Computed values

## AlSr2O4(001) [I4/mmm, no. 139], 12.4 Å film
BLYP results
computed band gap Eg: 0.0 eV

## V9Te8 [P1, no. 1], substitutional molybdenum impurity at the vanadium site (site 1 of 9), 1 in 18
SevenNet-0 (machine-learned potential) results
energy of substitution: 0.0 eV

## Sc6P2S3O [P-1, no. 2]
r2SCAN+SOC results
electronic DOS in a window of about ±0.4 eV centered on the Fermi energy: 0.388 states/eV per atom

## SnCdO2(001) [P21/m, no. 11], 15.3 Å film
r2SCAN results
γ_surf: 0.7 J/m2

## Al5Ag3 [P2/m, no. 10], neutral silver on the aluminum site (next to 3 Ag and 9 Al), 32-atom cell
PBEsol results
electronic DOS in a window of about ±0.4 eV centered on the Fermi energy: 0.308 states/eV per atom

## LaSrSi4 [I-4m2, no. 119], substitutional tantalum impurity at the strontium site, 1 in 9
r2SCAN results
electronic DOS in a window of about ±0.4 eV centered on the Fermi energy: 0.338 states/eV per atom

## Ga5P3As2 [Imm2], (100) surface, 5.9 Å film
r2SCAN+D4 results
conduction band minimum below the vacuum level: 4.9 eV

## TiCaF5 [C2/c, no. 15]
LMBJ results
largest atomic spin magnetic moment: 0.922 Bohr magnetons

## HfZrTa2Si2 [I4mm], (100) surface, 9.5 Å film
HSE06 results
computed band gap Eg: 0.0 eV

## TaCu3S3Te [R3m, no. 160], substitutional manganese impurity at the copper site, 1 in 12
PBEsol results
total spin magnetic moment of the cell: 4 Bohr magnetons
largest atomic spin magnetic moment: 3.367 Bohr magnetons

## ReWS4 [Pmmn, no. 59], two-dimensional structure, 3 layers
rVV10 results
electronic DOS in a window of about ±0.2 eV centered on the Fermi energy: 0.494 states/eV per atom

## Mo3TiS4Se4 [P3m1, no. 156], substitutional phosphorus impurity at the sulfur site (site 1 of 4), 1 in 16
MVS results
electronic DOS in a window of about ±0.4 eV centered on the Fermi energy: 0.176 states/eV per atom

## BiGaO3 [R-3], (11-20) surface, 7.8 Å film
PBEsol results
valence band maximum below the vacuum level: 6.1 eV

## ZnHgO2(110) [I-42d, no. 122], 5.3 Å film
PBEsol+D3(BJ) results
valence band maximum below the vacuum level: 5.7 eV

## Mg4SrGe3 [P4/mmm, no. 123], neutral germanium-site vacancy (8-fold site), 32-atom cell
OFR2 results
electronic DOS in a window of about ±0.4 eV centered on the Fermi energy: 0.247 states/eV per atom

## NiGeO3(0001) [R-3, no. 148], 9.1 Å film
r2SCAN+rVV10 results
γ_surf: 1.2 J/m2

## RhAcH6 [R-3m, no. 166], substitutional nickel impurity at the rhodium site, 1 in 4
BLYP results
remark: doubtful: it includes the strain energy of another functional's geometry
energy of substitution: 1.6 eV

## ZnTaTi2(110) [P4/mmm, no. 123], 4.5 Å film
r2SCAN results
workfunction: 4.3 eV

## AlMgCa [P-62m, no. 189], substitutional cadmium impurity at the aluminum site (next to 6 Ca and 3 Mg), 1 in 9
r2SCAN results
remark: doubtful
energy of substitution: -0.2 eV

## Pt6Mg5Ca(010) [Cmmm, no. 65], 19.1 Å film
HSE06 results
electronic DOS in a window of about ±0.2 eV centered on the Fermi energy: 0.244 states/eV per atom

## CaHI [P4/nmm, no. 129], two-dimensional structure, 3 layers
rev-vdW-DF2 results
computed band gap Eg: 3.4 eV

## Al2S2Se [C2/m]
HSE06+D3 results
computed band gap Eg: 2.9 eV

## Pd3Mg4 [R-3, no. 148], substitutional lithium impurity at the palladium site, 1 in 12
HSE06 results
remark: doubtful
electronic DOS in a window of about ±0.4 eV centered on the Fermi energy: 0.327 states/eV per atom

## LiK2P [Cmcm, no. 63]
PBEsol results
remark: doubtful
unit-cell edge length c: 10.85 Å